DFT results

| compound | symmetry | case | functional | remark | result |
|---|---|---|---|---|---|
| initially bare anatase TiO2(101), after replacing 3.4 O per nm² by 2 Br each | - | 1.16 nm² cell | RPBE//r²SCAN+rVV10 | - | vacuum-level shift ΔE_vac from the unmodified surface, with the slab-interior potential as reference 1.04 eV |
| CHCH2CHC on Rh(211) | - | - | optB88-vdW//rev-vdW-DF2 | the same calculation in rev-vdW-DF2 missed its lab check | energy of formation from CH4(g) and H2(g) 3.40 eV |
| Al-terminated γ-TiAl(110) surface with adsorbed Al(N(CH3)2)I2 | - | - | detailed balance with unit sticking on r²SCAN+rVV10//rev-vdW-DF2 | the same calculation in rev-vdW-DF2 missed its lab check on binding energies; some starts fell apart, so it may be short-lived; the slab's lower magnetic state isn't used | log10(kd/s⁻¹) for desorption at 200 °C -9.8; log10(kd/s⁻¹) for desorption at 300 °C -4.9; log10(kd/s⁻¹) for desorption at 400 °C -1.4 |
| Σ5 (310)[001] symmetric tilt grain boundary in fcc Ir | - | - | r²SCAN | not checked against measurements | separation energy 5.01 J/m^2 |
| clean AlAs(110) | - | band of the Al-As stretch of AsH bonded to Al and C (mixed with the motion of the slab's own bonds; one mode per cell) at the reacting site after the step AsH2C(CH3)3(g) → AsHC(CH3)3* + H* (at two bonded surface atoms (bare Al and bare As)), 1.4 nm² per periodic cell | rev-vdW-DF2 | the product may have lower forms | harmonic wavenumber 348 1/cm |
| the gas-phase ion-pair formation e⁻ + VO(OMe)3 → V(OMe)3⁺ + O⁻ + e⁻ | - | - | ωB97M-V//ωB97X-D3(BJ) | not checked against measurements | 0 K thermochemical limit for the reaction 11.08 eV |
| SiH + NCO⁺ product channel in the gas-phase dissociation of SiH(NCO)⁺ | - | - | ωB97M-V//ωB97X-D3(BJ) | not checked against measurements | D(0 K) 7.62 eV |
| low-density amorphous InGaZnO4 (5.24 g/cm³) | - | O atom (neighbours Ga at 1.82 Å (which has 4 O), In at 2.10 Å (4 O), In at 2.12 Å (5 O); 3.36 Å from the defect) at an O vacancy holding one H (charge 0; as H on metal; the missing O was bonded to 1 In and 2 Zn; nearest metals Zn at 1.8 Å, In at 1.9 Å, Zn at 2.1 Å, Zn at 2.5 Å and Zn at 3.2 Å) | LAK on r²SCAN geometries | a learned potential made the glass; this form is never the stable one in HSE06 | s-orbital spin population in the atom's PAW sphere 0.006 electrons; p-projected spin density integrated over the atomic PAW sphere 0.057 electrons |
| monoclinic ZrO2 | P21/c | Si on Zr's site next to interstitial H, in its lowest form at each charge | r²SCAN | not checked against measurements | minimum principal component of the elastic dipole tensor, charge state +1, Fermi level at the valence band maximum (positive for expansion) -2.6 eV; middle eigenvalue of the elastic dipole tensor, charge state +1, EF at the valence band maximum (positive for lattice expansion) 5.5 eV; P_max(q = +1, EF = E_VBM), largest eigenvalue of the elastic dipole tensor (positive = expansion) 13.0 eV |
| CuAl2 (copper dialuminide) | #140 | interstitial C, θ phase, 96-atom host supercell | r²SCAN | - | largest principal component of the elastic dipole tensor P 7 eV |
| the reaction cyclo[CH2CH2CHCHCH]* → CpH* + H* on Al-terminated RuAl(100) | - | - | harmonic transition-state theory on rev-vdW-DF2 | this method missed its lab check on barriers | log₁₀ of the forward rate constant kf (s⁻¹) at 200 °C 2.2; log₁₀ of the forward rate constant kf (s⁻¹) at 300 °C 4.1; log₁₀ of the forward rate constant kf (s⁻¹) at 400 °C 5.4; log10 kb (s⁻¹ per site, unit coverages) at 300 °C 4.3 |
| gas-phase dissociation ScH(OMe)2⁺ → ScH(OMe)⁺ + OCH3 | - | - | ωB97M-V//ωB97X-D3(BJ) | not checked against measurements | D(0 K) 2.35 eV |
| NiSi2 (nickel disilicide) | #225 | C substituting for Si | RPBE | not checked against measurements; the real crystal may never be dilute in its defects | formation energy relative to the most stable C site in the extreme Ni-rich limit, where a native defect has zero formation energy 0.51 eV; formation energy relative to the most stable C site in the extreme Si-rich limit, where a native defect has zero formation energy 2.48 eV; formation energy relative to the most stable C site, at the midpoint of the chemical potential range 1.50 eV |
| a-In–Ga–Zn–O with cation ratio In:Ga:Zn = 2:1:1 | - | O atom (bonded to 1 In and 2 Ga; 3.49 Å from the defect) at an O vacancy holding one H (charge +1; as H on metal; the missing O was bonded to 1 In and 2 Ga; nearest metals Ga at 1.8 Å, In at 2.0 Å, Ga at 2.7 Å, Zn at 3.2 Å and In at 3.3 Å) | r²SCAN | not checked against measurements; a learned potential made the glass; without the cell's charged background, about 0.2 eV higher per unit of positive charge; with the core hole its sign may differ | initial-state O 1s core-level binding energy shift relative to the O average in the defect-free film 0.13 eV; O 1s binding energy shift in the initial-state approximation, relative to the same atom without the defect -0.01 eV |
| a-In–Ga–Zn–O with cation ratio In:Ga:Zn = 1:2:1 | - | O atom (bonded to 2 In, 1 Ga and 1 Zn; 3.85 Å from the defect) at interstitial H (charge +1; as a hydroxyl; nearest metals Zn at 2.5 Å, Zn at 2.5 Å, Zn at 2.5 Å, Ga at 3.2 Å and Ga at 3.2 Å) | r²SCAN | such values missed their lab check; a learned potential made the glass; the sign means little, as η is near 1 | C_Q(¹⁷O) 1.81 MHz; ηQ 0.92 |
| clean (-111)-oriented monoclinic HfO2 surface | - | N atom (bonded to 2 C and Hf; one of 2 alike) of intact adsorbed Hf(NEtMe)4, surface coverage 0.76 nm⁻² | r²SCAN ΔSCF on r²SCAN+rVV10 geometries | not checked against measurements | N 1s CLS (reference: N bound to 2 C and 1 Hf in gas-phase TEMAHf) -0.53 eV; N 1s initial-state shift vs. N bonded to 2 C and Hf in TEMAHf vapor 0.38 eV; N 1s core-level shift (final-state part only) vs. N bonded to 2 C and Hf in gas-phase tetrakis(ethylmethylamino)hafnium -0.91 eV |
| wet-etch step in which aqueous OH⁻ with N(CH3)4⁺ cleaves the Ge-Ge bond of GeH2(GeH3)-GeH3 (cluster model of Ge) | - | 3 additional explicit water molecules, 1 M preassociated etchant, direct pathway without adduct formation | r²SCAN-D4/SMD//B3LYP-D4 | this method missed its lab check | relative Gibbs energy of the pre-reactive complex (25 °C, separated reactants as zero) 23.7 kJ mol⁻¹; ΔG of the intermediate vs. separated reactants (bond broken, new group bound to the center, 25 °C) 81.0 kJ mol⁻¹; TS2 free energy referenced to the free reactants (H-transfer step, T = 25 °C) 89.3 kJ mol⁻¹; ΔG of the product complex vs. separated reactants (25 °C) 34.2 kJ mol⁻¹ |
| reaction CoO(tmeda)* → Co(tmeda)* + O* on Co(0001) | - | tmeda: tetramethylethylenediamine | optB88-vdW//rev-vdW-DF2 | the same calculation in rev-vdW-DF2 missed its lab check | activation energy (Ea) relative to the adsorbed reactant state 0.08 eV |
| gas-phase reaction RhCl(CO)2 + H2 → RhH(CO)2 + HCl | - | - | transition-state theory on CCSD(T)//PBE0-D3(BJ) | not checked against measurements; the saddle lies below the separated products; a lower saddle may have been missed; oxidative addition wasn't searched | lg(k′/s⁻¹) at 200 °C and 100 Pa coreactant partial pressure, pseudo-first-order 0.1; lg(k′/s⁻¹) at 300 °C and 100 Pa coreactant partial pressure, pseudo-first-order 1.6; lg(k′/s⁻¹) at 400 °C and 100 Pa coreactant partial pressure, pseudo-first-order 2.1 |
| interfacial Si dangling bond (O₂Si back-bonds) at the Si(110)/SiO2 interface | - | 1.4 Å into the amorphous SiO2 from interface 1, total charge 0, reaction: Si-H → bare Si + H in a nearby bond | r²SCAN | one path at one site in one model; the bonds that change differ from those named; the same calculation in HSE06 missed its lab check | reaction energy (negative = exothermic) 2.53 eV |
| Ga–Ba pair (neutral atoms, isolated) | - | lowest electronic state found, relative to the separated-atom limit | scalar-relativistic Hartree-Fock | not checked against measurements | energy relative to the separated atoms at R = 1.3 Å 62.38 eV; energy relative to the separated atoms at R = 1.4 Å 43.99 eV; energy relative to the separated atoms at R = 1.5 Å 31.26 eV; energy relative to the separated atoms at R = 1.6 Å 22.38 eV; energy relative to the separated atoms at R = 1.8 Å 11.78 eV; energy relative to the separated atoms at R = 2 Å 6.191 eV |
| Gd-doped monoclinic ZrO2 (P21/c) with Gd on 6.25% of cation sites and charge-compensating vacancies on 1.56% of O sites | - | on a (111) polar-phase template at +3% epitaxial strain, in its own energetically favored orientation, one Zr30Gd2O63 quasirandom configuration | r²SCAN | not checked against measurements | smallest pseudocubic lattice constant 5.053 Å; intermediate pseudocubic lattice parameter 5.206 Å; longest cell edge in the pseudocubic setting 5.381 Å |
| decomposition of adsorbed MoO(OH)I2 to adsorbed MoOI2 and adsorbed OH on the Mo(321) surface | - | - | optB88-vdW//rev-vdW-DF2 | the same calculation in rev-vdW-DF2 missed its lab check; a bond is so stretched that an adsorbate may be little more than its pieces; the barrier may be far too high, as the path may not begin at the reactant's lowest pose | activation energy (Ea) relative to the adsorbed reactant state 0.38 eV |
| polar orthorhombic Hf0.5Zr0.5O2 (space group 29) with cation-site Bi at 12.5% and compensating O vacancies on 3.12% of the O sublattice | - | unstressed, disorder represented by a single Hf14Zr14Bi4O62 quasirandom cell | HSE06 | not checked against measurements | unit-cell dimension a 5.346 Å; unit-cell edge b 5.101 Å; lattice constant c 5.130 Å |
| gallium dangling bond back-bonded to three nitrogen atoms near the interface of SiO2 on polar GaN faces | - | at a depth of 0.6 Å in GaN, measured from interface 1 between its Ga face (0001) and SiO2 | r²SCAN | one site in one model; the same calculation in HSE06 failed its lab check on Si and SiC | ε(+1/0) − E_VBM, GaN 2.23 eV |
| amorphous oxide of In and Zn in the atomic ratio 1:1 | - | O atom (bonded to 2 In and 1 Zn; 3.97 Å from the defect) at an O vacancy holding one H (charge +1; as H on metal; the missing O was bonded to 1 In and 3 Zn; nearest metals Zn at 1.7 Å, In at 2.2 Å, Zn at 2.4 Å, Zn at 2.5 Å and In at 3.3 Å) | r²SCAN | such values missed their lab check; a learned potential made the glass; the sign means little, as η is near 1 | C_Q(¹⁷O) 3.67 MHz; ηQ 0.97 |
| HfZrO4 | Cmmm | W on Zr's site | HSE06 | - | r_min(W–O), charge state q = -1 2.12 Å; displacement of W from the lattice site in charge state -1 0.00 Å |
| h-BN | P63/mmc | interstitial C | HSE06 | a lower state may be missing; this method missed its lab check on levels | 0–0 transition energy for electron capture starting from charge state 0 3.29 eV; Franck-Condon shift dFC for capture of an electron by a center of charge 0 0.56 eV; mean phonon energy of the q → q − 1 electron-capture transition with q = 0 133 meV; lower bound on the HR factor for electron capture at charge 0 4.2; configuration-coordinate crossing-point barrier for electron capture by the 0 charge state 3.31 eV; emission maximum assuming radiative electron capture by a center of charge 0 2.73 eV |
| PbCl2(H2O)(aq) + H2O = PbCl2(OH)(H2O)⁻ + H⁺ | - | - | ωB97M-V/SMD//B3LYP-D4 with 12 explicit outer waters | this method missed its lab check; the method's mean absolute error on like measurements is 1.6 log units | negative base-10 logarithm of the acid dissociation constant at 25 °C 6.7; ΔG°_rxn(25 °C) 38.0 kJ mol⁻¹ |
| reaction Ru(cymene)(chd)* + O* → Ru(cyclo[CH2CHCHCHCHCH])(cymene)* + OH* on Ru(10-15) | - | chd: 1,3-cyclohexadiene, cymene: p-cymene | optB88-vdW//rev-vdW-DF2 | this method puts whole depositions too far uphill | energy change of the surface reaction, each species adsorbed on its own -0.17 eV |
| Si dangling bond with three C neighbors and an added F atom near the 4H-SiC(11-20)/SiO2 interface | - | distance 0.8 Å from interface 1 into 4H-SiC | HSE06 | one site in one model; a lower structure may be missing; this method missed its lab check | thermodynamic transition level ε(+2/+1) relative to the 4H-SiC valence band maximum 0.09 eV; thermodynamic transition level ε(+1/0) relative to the 4H-SiC valence band maximum 0.47 eV |
| SiBrCH3* → SiCH3* + Br* on the Si-terminated Mo3Si(110) surface | - | - | RPBE//rev-vdW-DF2 | not checked against measurements | energy change of the surface reaction, each species adsorbed on its own -0.12 eV |